First-principles data

Calculations on the molybdenum tantalum arsenide MoTaAs3 (space group C2/m) with HLE17 yield a density of electronic states g(E) within roughly 0.4 eV on either side of the Fermi level of 0.503 states/eV per atom.
Calculations on Pt2CuAl (space group I4/mmm) with DFT (PBEsol) yield a density of electronic states g(E) within roughly 0.4 eV on either side of the Fermi level of 0.257 states/eV per atom.
With AM05, we obtain for intermetallic BaAg2Sn2 (space group Fmmm) a density of electronic states g(E) within roughly 0.4 eV on either side of the Fermi level of 0.385 states/eV per atom.
With HSEsol+SOC, we obtain for Ta substituting for Ti (site 2 of 2) in Ti8GaC4 (space group C2/m) (1 in 16) a density of electronic states g(E) within roughly 0.4 eV on either side of the Fermi level of 0.395 states/eV per atom.
Calculations on ScY5As3Te3 (space group Cm) with hybrid DFT (HSE06) yield a density of electronic states g(E) within roughly 0.4 eV on either side of the Fermi level of 0.333 states/eV per atom and an energy of mixing ΔE_mix (reference states: Sc2AsTe and Y2AsTe, both in space group R-3m) of 8.529 meV per atom.
Calculations on intermetallic Pd4Ga3Sn (space group R3) with SG4 yield a density of electronic states g(E) within roughly 0.4 eV on either side of the Fermi level of 0.216 states/eV per atom.
Calculations on a Sc-for-Y substitution in intermetallic YPd5Sn (space group P4/mmm) (Sc doping level: 25%) with r²SCAN+D3(BJ) yield a density of electronic states g(E) within roughly 0.4 eV on either side of the Fermi level of 0.201 states/eV per atom.
With r²SCAN+rVV10, we obtain for a neutral Se monovacancy (site 1 of 3) in VMo3Se3Te5 (space group P3m1) (simulation box of 36 atoms) a density of electronic states g(E) within roughly 0.4 eV on either side of the Fermi level of 0.116 states/eV per atom, a spin polarisation near the Fermi level of 46.56 %, a M_tot per cell of 5.001 μ_B and a largest single-site spin moment (m_max) of 1.922 μ_B.
With r²SCAN+SOC, we obtain for a neutral Au-on-In antisite in Au3In4 (space group I-43d) (28-atom cell) (remark: doubtful) a density of electronic states g(E) within roughly 0.4 eV on either side of the Fermi level of 0.282 states/eV per atom.
With r²SCAN+rVV10+SOC, we obtain for the hafnium tantalum vanadium carbide Hf2Ta3VC6 (space group C2/m) a density of electronic states g(E) within roughly 0.4 eV on either side of the Fermi level of 0.308 states/eV per atom.
With OFR2, we obtain for neutral H in an interstitial position in ordered BaMg1.5Zn0.5 (space group R-3m) (simulation box of 24 atoms) a density of electronic states g(E) within roughly 0.4 eV on either side of the Fermi level of 0.838 states/eV per atom.
With hybrid DFT (HSE06), we obtain for a neutral Zn monovacancy in intermetallic Y6RhZn (space group C2/m) (simulation box of 32 atoms) a density of electronic states g(E) within roughly 0.4 eV on either side of the Fermi level of 0.957 states/eV per atom.